| Compound | Symmetry | System | Functional | Remark | Result |
|---|---|---|---|---|---|
| BaVRuO6 | P312 | (11-20) surface, 7.7 Å film | HSE06 | not the ground state | conduction band minimum below the vacuum level 4.22 eV |
| TaSn4S5Se5 | Cm | sheet, 1 layer | r2SCAN+D3(BJ) | - | cleavage energy Ecl 0.30 J m-2 |
| rhombohedral ScIn2CrS6 | R3, rhombohedral | neutral scandium-on-indium antisite (site 1 of 2), 40-atom cell, from the pure elements | r2SCAN+rVV10 | - | defect formation enthalpy ΔHf -3.48 eV |
| Hf4ZnInN2 | P-6m2 | neutral Hf vacancy (site 2 of 2), 32-atom cell, from the pure elements | LDA | doubtful: it includes the strain energy of another functional's geometry | defect formation enthalpy ΔHf 4.07 eV |
| orthorhombic Ga2NAs | Pmc2_1, orthorhombic | neutral arsenic-on-gallium antisite (site 2 of 2), 32-atom cell | r²SCAN | - | near-Fermi-level density of states (DOS, window half-width ≈ 0.4 eV) 0.022 states/eV per atom |
| tricopper silicide (Cu3Si) | - | (0001)-oriented film, about 8 Å thick | HSE06 | - | computed band gap Eg 0.00 eV |
| NbCrN | P4/nmm | (110) surface, 10.6 Å film | HSE06 | - | near-Fermi-level density of states (DOS, window half-width ≈ 0.2 eV) 0.278 states/eV per atom |
| tetragonal MgYSc | P4/nmm, tetragonal | (100) facet, 8.4 Å film | WC | doubtful: it includes the strain energy of another functional's geometry | surface energy σ 1.26 J m-2 |